First-principles data

formula & symmetry & case & method & remark & result \\
\hline
BaNbSbO6 & P312 & - & DFT-r2SCAN & - & hole eff. mass (directional harmonic avg.) 2.021 m₀; Hill shear modulus 38.02 GPa; E$_{VRH}$ 100.3 GPa; maximum phonon frequency at Γ (simulation cell) 716.6 cm^-1; Poisson's ratio (Voigt–Reuss–Hill average) 0.319; polycrystalline P-wave velocity 5.231 km s⁻¹ \\
rhombohedral Ni$_2$Y$_2$SiTe & R3m & - & DFT-PBE & - & hole eff. mass (directional harmonic avg.) 0.343 m₀ \\
monoclinic Al$_4$GaIn$_3$P$_6$As$_2$ & Cm & - & DFT-PBEsol & - & hole eff. mass (directional harmonic avg.) 0.218 m₀ \\
cubic BaTiO3 & Pm-3m & - & DFT-PBE & doubtful & hole eff. mass (directional harmonic avg.) 1.197 m₀ \\
1T-HfS$_2$ & P$\bar{3}$m1 & ultrathin sheet, 1 ML & DFT-PBE & - & hole eff. mass (directional harmonic avg.) 0.252 m₀ \\
orthorhombic ordered GaP$_{0.8}$As$_{0.2}$ & Imm2 & - & PW91 & - & hole eff. mass (directional harmonic avg.) 0.188 m₀ \\
monoclinic Al$_2$Ga$_4$InYN$_8$ & Cm & - & RPBE & - & hole eff. mass (directional harmonic avg.) 2.261 m₀ \\
monoclinic ordered Cd$_{0.75}$Zn$_{0.25}$Se & Cm & - & PBEsol+D3(BJ) & - & hole eff. mass (directional harmonic avg.) 0.199 m₀ \\